{"compound": "FeCo", "space_group": "#166", "method": "r²SCAN", "remark": "doubtful: it includes the strain energy of another functional's geometry", "ΔH_f [eV per atom]": 0.03}
{"compound": "PbSnSeTe", "space_group": "#123", "method": "PBE", "ΔH_f [eV per atom]": -0.39}
{"compound": "Al2GaBNAs3", "space_group": "Amm2", "method": "PBEsol", "ΔH_f [eV per atom]": -0.29}
{"compound": "NiIrRu", "space_group": "#107", "method": "PBEsol", "ΔH_f [eV per atom]": 0.06}
{"compound": "CuPd3", "space_group": "#47", "method": "PET-OMat-S (machine-learned potential)", "ΔH_f [eV per atom]": -0.06}
{"compound": "B5AlN6", "space_group": "#146", "method": "LDA", "remark": "doubtful: it includes the strain energy of another functional's geometry", "ΔH_f [eV per atom]": -1.48}
{"compound": "In3As2Sb", "space_group": "#156", "method": "PET-OMat-S (machine-learned potential)", "ΔH_f [eV per atom]": -0.18}
{"compound": "YSc3BN5", "space_group": "#160", "method": "r²SCAN", "ΔH_f [eV per atom]": -1.28}
{"compound": "WMo3S3Se5", "space_group": "Pm", "method": "LDA", "remark": "doubtful: it includes the strain energy of another functional's geometry", "ΔH_f [eV per atom]": -0.84}
{"compound": "Zn2Al2La", "space_group": "#164", "method": "SevenNet-l3i5 (machine-learned potential)", "ΔH_f [eV per atom]": -0.18}
{"compound": "SnZnLa2O6", "space_group": "#123", "method": "MACE-MPA-0+D3(BJ) (machine-learned potential)", "ΔH_f [eV per atom]": -2.60}
{"compound": "AlGa2In3Sb6", "space_group": "#156", "system": "ordered, space group P3m1, 25% unlike pairs", "method": "PBE", "remark": "doubtful: it includes the strain energy of another functional's geometry", "ΔH_f [eV per atom]": -0.12}